{"formula": "hydroxylated monoclinic HfO2 (-111) facet with 2.3 terminal OH and 2.3 μ-OH groups per nm²", "case": "O atom (in Cl2OV; bonded to V, and to Hf of the surface) of the adsorbed product of the step O-H* + VOCl3 → O-VOCl2* + HCl, coverage 0.76 × 10¹⁴ cm⁻²", "xc": "r²SCAN ΔSCF on r²SCAN+rVV10 geometries", "remark": "its lab check passed, but had no case like this; the product may have lower forms", "O 1s binding energy (referenced to the vacuum level of the adsorbate-free surface, calibrated to one measured line) [eV]": 535.79, "O 1s BE shift from the substrate signal [eV]": 0.58, "initial-state component of the O 1s binding energy shift with respect to the substrate line [eV]": 0.92, "final-state contribution to the O 1s core-level shift relative to the substrate peak [eV]": -0.34}